DFT results

Formula, Symmetry, System, Theory, Result
hexagonal La2O3, P-3m1, "Sr on La's site next to interstitial H, charge 0, C1 symmetry", HSE06 at r²SCAN's lattice, d(H–O) at the defect 0.968 Å; H...O separation between the hydrogen of the defect and the closest acceptor it points towards 2.043 Å
HfO2, Pca2_1, "La–H complex (La_Hf–H_i), defect charge 0, C1 point symmetry", PBEsol at r²SCAN's lattice, d(H–O) at the defect 0.991 Å; H...O separation between the hydrogen of the defect and the closest acceptor it points towards 1.849 Å
periclase (MgO), -, "Na–H complex (Na_Mg–H_i), Cs geometry, charge q = 0", PBEsol at r²SCAN's lattice, d(H–O) at the defect 0.983 Å; H...O separation between the hydrogen of the defect and the closest acceptor it points towards 2.242 Å; d(Na–H) at the defect 1.798 Å